DFT results

Within r2SCAN, Pd3YbB in Pm-3m is found to have an unscreened Drude ħω_p of 3.39 eV, a minimum Drude plasma frequency over polarization directions of 3.25 eV, a solar absorptance of an opaque sample of 44 %, a daylight transmission at 10 nm thickness of 24 % and a mean imaginary part of the interband dielectric function from 800 to 2500 nm of 27.
Within r2SCAN, AuPt3 in R-3m is found to have an unscreened Drude ħω_p of 6.90 eV, a minimum Drude plasma frequency over polarization directions of 5.70 eV, a localised surface plasmon Q factor (−ε1/ε2) for 633 nm light of 0.88, a solar absorptance of an opaque sample of 23 %, a daylight transmission at 10 nm thickness of 20 % and a hyperbolic spectral bandwidth Δ(ħω) of 0.00 eV.
Within r2SCAN, Ga3Ag2 in Fdd2 is found to have an unscreened Drude ħω_p of 6.08 eV, a minimum Drude plasma frequency over polarization directions of 5.90 eV, a first (lowest) plasmon energy of 12.50 eV, a localised surface plasmon Q factor (−ε1/ε2) for 633 nm light of 0.90, a solar absorptance of an opaque sample of 21 % and a daylight transmission at 10 nm thickness of 14 %.
Y5LaTe6 in C2/m was studied in r2SCAN+rVV10, where its unscreened Drude ħω_p equals 4.82 eV, its minimum Drude plasma frequency over polarization directions equals 4.45 eV, its first (lowest) plasmon energy equals 15.82 eV, its localised surface plasmon Q factor (−ε1/ε2) for 633 nm light equals 0.59, its solar absorptance of an opaque sample equals 44 % and its daylight transmission at 10 nm thickness equals 75 %.
PaSiB in P-6m2 was studied in r2SCAN, where its unscreened Drude ħω_p equals 4.22 eV, its minimum Drude plasma frequency over polarization directions equals 3.65 eV, its first (lowest) plasmon energy equals 17.49 eV, its solar absorptance of an opaque sample equals 43 %, its daylight transmission at 10 nm thickness equals 27 % and its hyperbolic spectral bandwidth Δ(ħω) equals 0.00 eV.
Within r2SCAN, Ru2DySiC in Cmcm is found to have an unscreened Drude ħω_p of 3.47 eV, a minimum Drude plasma frequency over polarization directions of 2.89 eV, a first (lowest) plasmon energy of 19.00 eV, a solar absorptance of an opaque sample of 47 %, a daylight transmission at 10 nm thickness of 25 % and a hyperbolic spectral bandwidth Δ(ħω) of 0.00 eV.
Within r2SCAN, Fe4Zr4Si7 in I4/mmm is found to have an unscreened Drude ħω_p of 1.59 eV, a minimum Drude plasma frequency over polarization directions of 1.32 eV, a first (lowest) plasmon energy of 19.90 eV, a solar absorptance of an opaque sample of 47 %, a daylight transmission at 10 nm thickness of 24 % and a hyperbolic spectral bandwidth Δ(ħω) of 0.00 eV.
Al2La3Si4 in C2/m was studied in r2SCAN, where its unscreened Drude ħω_p equals 3.23 eV, its minimum Drude plasma frequency over polarization directions equals 2.92 eV, its first (lowest) plasmon energy equals 14.02 eV, its solar absorptance of an opaque sample equals 44 %, its daylight transmission at 10 nm thickness equals 23 % and its hyperbolic spectral bandwidth Δ(ħω) equals 0.00 eV.